Computed values

compound; case; theory; remark; result
2H-phase WSe2 (P63/mmc) with 1% As-for-Se substitution (dopant concentration 3.2×10²⁰ cm⁻³); layered crystal in bulk form, neutral dopant superlattice, r2SCAN+rVV10 cell parameters of the undoped host, SOC excluded; r²SCAN on r²SCAN+rVV10 geometries; not checked against measurements; "VBM shift upon doping, with host-core alignment 0.043 eV; fraction of spectral weight preserved at the valence band edge 96 %; As-projected weight of the valence-band edge 1.7 %; CBM energy of the doped crystal relative to the pristine CBM, after alignment at the host cores 0.015 eV; spectral weight retained by the conduction band edge 99 %; As share of the CB edge 0.1 %"
reaction ZrCl4(C2H4)(g) + e⁻ → ZrCl3(C2H4)(g) + Cl⁻(g); -; ωB97M-V//ωB97X-D3(BJ); not checked against measurements; thermochemical threshold at 0 K 0.45 eV
a-In–Ga–Zn–O with cation ratio In:Ga:Zn = 4:1:1; "O atom (bonded to 3 In and 1 Zn; 3.08 Å from the defect) at an O vacancy (charge 0; the missing O was bonded to 4 In; nearest metals In at 1.6 Å, In at 2.0 Å, In at 2.2 Å, In at 2.6 Å and Ga at 3.7 Å)"; HSE06 on r²SCAN geometries; "such values missed their lab check; a learned potential made the glass; it may ionize in a larger cell"; ¹⁷O quadrupolar coupling constant C_Q 3.19 MHz
clean RuAl(110) slab; "C atom (bonded to 2 H and 2 C; one of 2 alike) of intact adsorbed tricarbonyl(1,3-cyclohexadiene)ruthenium, at a coverage of 1.00/nm²"; r²SCAN on r²SCAN+rVV10 geometries; -; ground-state q_Bader(C) 0.02 e